PdAu3Sn6 (P3m1)
functional: rVV10
remark: doubtful: it includes the strain energy of another functional's geometry
formation energy: -0.2 eV per atom